DFT results

Within PET-OMat-S (machine-learned potential), a 2D sheet of Ga2SSe is found to have a mean in-plane Young's modulus of the sheet of 67.58 N/m.
Within PBE, a 2D sheet of bismuth triiodide is found to have a mean in-plane Young's modulus of the sheet of 9.22 N/m.
A 2D sheet of SSeSn was studied in PET-MAD-S 1.6+D3(BJ) (machine-learned potential), where its mean in-plane Young's modulus of the sheet equals 63.55 N/m.
A 2D sheet of Al3BP4 was studied in PBEsol, where its mean in-plane Young's modulus of the sheet equals 69.02 N/m.
Within PET-OMat-S (machine-learned potential), a 2D sheet of zirconium trisulfide is found to have a mean in-plane Young's modulus of the sheet of 79.90 N/m.
A 2D sheet of Nb3S8Sn was studied in PET-MAD-S 1.6 (machine-learned potential), where its mean in-plane Young's modulus of the sheet equals 64.60 N/m.
Within r²SCAN, a 2D sheet of Al2SSe is found to have a mean in-plane Young's modulus of the sheet of 81.87 N/m.
Within PBE, a sheet of AlBN2 is found to have a mean in-plane Young's modulus of the sheet of 148.7 N/m.